Calculated properties

We ran HSE06 on Rb2SiH6 (space group Fm-3m) (on the lattice of Cs2SiH6) and found that its theoretical smallest direct gap is 3.219 eV, its Hill shear modulus is 6.94 GPa, its VRH-averaged elastic modulus E is 16.46 GPa, its elastic stiffness coefficient c11 is 20.12 GPa, its elastic stiffness coefficient c12 is 3.06 GPa and its elastic stiffness coefficient c44 is 6.04 GPa.
We ran HSE06+D3(BJ) on PbH4 (space group C2/c, no. 15) (pressure: 2 GPa) and found that its theoretical smallest direct gap is 4.805 eV.
When C12H4Cl4S4 (space group P21/c, no. 14) (pressure: 3 GPa) is calculated with DD-RSH-CAM, the theoretical smallest direct gap is 4.189 eV.
When Cd5MgSSe5 (space group P3m1, no. 156) is calculated with PBE0, the theoretical smallest direct gap is 2.407 eV and the median of the energy distribution of optical transitions is 6.915 eV.